DFT results

monoclinic Li4Ba3Sn8 (C2/m) by r2SCAN → V/N 28.6 Å³/atom
SrRh2SnBi (P4/nmm) by r2SCAN → Bi 6s PDOS per atom integrated over occupied states 1.7, E_F-referenced center of mass of the occupied Bi 6s partial DOS -11.63 eV, Bi 6p PDOS per atom integrated over occupied states 3.5, E_F-referenced center of mass of the occupied Bi 6p partial DOS -3.55 eV
tetragonal ScNbCo2 (P4/mmm) by r2SCAN → shear modulus of elasticity 73.0 GPa, Young's modulus E 186 GPa, Poisson ratio 0.28, theoretical density 7.01 g/cm³, bulk modulus of elasticity 139 GPa, elastic anisotropy (universal index) 0.03
trigonal TlCr(SeO4)2 (P-3) by r2SCAN → V/N 15.1 Å³/atom
orthorhombic BaAu4Si2 (Cmmm) by r2SCAN → volume-specific absorption cross-section σ_abs/V of a small sphere in H₂O (400–700 nm) 17 μm²/μm³, volume-specific absorption cross-section σ_abs/V of a small sphere in H₂O (700–1350 nm) 7.9 μm²/μm³
Sc3Rh4Sb (R-3m) by r2SCAN → real part of the dielectric function at 633 nm 6.0, optical dielectric constant (imaginary part, 633 nm) 14
tetragonal Hf2Cu3Au (P4mm) by r2SCAN → minimum Hf–Cu interatomic distance 2.65 Å, first-neighbor distance r(Cu–Cu) 2.66 Å, minimum Cu–Au interatomic distance 2.73 Å
La3CuAl4 (Pmmn) by r2SCAN → computed band-gap energy 0.00 eV
Cs3GdF6 (I4/m) by r2SCAN → principal EFG component V_zz at the Gd site 1.31 ×10²¹ V/m², EFG asymmetry (Gd) 0.00, Gd NQCC (absolute value) 40.2 MHz, maximum gadolinium nuclear quadrupole resonance (NQR) frequency 20.1 MHz
tetragonal MnZn2 (I41/amd) by r2SCAN → average Mn Bader charge 0.37 e, average Zn Bader charge -0.19 e
monoclinic YAg2BiS4 (P2/m) by r2SCAN → hole effective mass at 19 degrees from the crystallographic c direction 0.13 m₀, m_h* (19° from a*) 0.65 m₀, effective hole mass parallel to b 0.86 m₀
cubic Pb2SmAl3O8 (Pn-3m) by r²SCAN shifted to the HSE06 gap → photon energy hν at the 10 per micron onset of direct absorption 5.04 eV, α_direct at λ = 589 nm 0.00 per μm, ideal PCE at 0.5 μm absorber thickness (direct transitions only) 0.0 %